When HCOOH(a) → COOH(a) + H(a) on the Rh(111) surface with a preadsorbed chlorine density of 6.0 atoms/nm² (periodic surface cell of 1.01 square nanometres) is calculated with harmonic transition-state theory on RPBE//rev-vdW-DF2 (remark: any barrier to entering the layer is left out), the log10 of the reactive sticking probability at 300 °C, assuming no blocking by the layer is -11.4.
We ran a collision-limit estimate on r²SCAN-D4//PBE0-D3(BJ) on the gas-phase reaction InF3(NH2Me) → InF3 + MeNH2 (remark: not checked against measurements) and found that its upper-bound log10 k(p→∞) at 200 °C, with k in s⁻¹ is 0.6, its upper-bound log10 k(p→∞) at 300 °C, with k in s⁻¹ is 3.5 and its upper-bound log10 k(p→∞) at 400 °C, with k in s⁻¹ is 5.6.
When the surface reaction SiI3CH3_ads → SiI2CH3_ads + I_ads on single-crystal Mo(110) is calculated with harmonic transition-state theory on rev-vdW-DF2 (remark: this method missed its lab check on barriers; it probably has a faster way to split; no saddle, as the path falls straight to the products; a reactant or product has no intact minimum; further bonds break past the saddle), the log10 of the site-normalized backward rate constant in s⁻¹ at unit coverages, 300 °C is -8.7.
We ran r²SCAN+rVV10 on the band of the bend of OH bonded to Si (mixed with the Si-O stretch of OH bonded to Si; motion of the slab's own bonds; one mode per cell) at the reacting site after the step O-H* + Si(nPr)Cl3 → O-Si(nPr)Cl2* + HCl on amorphous SiO2 with 4.1 OH per nm² (1.5 nm² cell) (remark: not checked against measurements; one small patch, and a learned potential made the glass; the product may have lower forms) and found that its infrared intensity per cell for polarization perpendicular to the surface is 0.0 km/mol.